We ran r2SCAN+rVV10 on a free-standing (001) film of 6 cation layers cut from polar orthorhombic (Pca21) ZrO2 (polar axis c, with 1 HCl taken up on each face per 27 Å² cell, faces named by its polarization as cut) (remark: not checked against measurements; the film left that phase as it relaxed, and what it became depends on the search) and found that its mean bond length of Cl bound to 2 cations (at the polarization's positive face) is 2.71 Å, its mean Bader charge of Cl bound to 2 cations (at the polarization's positive face) is -0.70 e, its mean bond length of O bound to 2 cations (at the polarization's positive face) is 1.96 Å, its mean Bader charge of O bound to 2 cations (at the polarization's positive face) is -1.21 e, its mean bond length of O bound to 3 cations (at the polarization's positive face) is 2.10 Å and its mean Bader charge of O bound to 3 cations (at the polarization's positive face) is -1.32 e.